Simulation summary

At the r²SCAN level, Y2Pd6PS7 [No. 146] (pair in the far arrangement) shows a shortest distance between the two P atoms of 5.771 Å.
At the r²SCAN level, Sr4CaB3PN5 [No. 123] (small pair separation) shows a shortest distance between the two P atoms of 3.397 Å.
According to r²SCAN, Cu6As2PS7 [No. 6] (pair in the far arrangement) has a shortest distance between the two P atoms of 6.157 Å.
At the r²SCAN level, Cd6Hg2PS7 [No. 35] (intermediate pair configuration) shows a shortest distance between the two P atoms of 5.816 Å.
At the HSE level, Mg7PTe8 [No. 42] (small pair separation) shows a shortest distance between the two P atoms of 2.433 Å.
According to r²SCAN, Mg7Sc7P2Se12 [No. 1] (pair in the far arrangement) has a shortest distance between the two P atoms of 5.022 Å.